DFT results

compound & space group & system & method & remark & result \\
\hline
CdZnNi2Mg4Ba2 & P4mm & in the Ba2Mg4Au2ZnCd lattice & HSEsol & doubtful & electronic density of states near the Fermi level (within about 0.4 eV) 0.571 states/eV per atom \\
TiMn2FeO6 & R3 & - & r²SCAN & - & magnetization M 0.60 μB/atom \\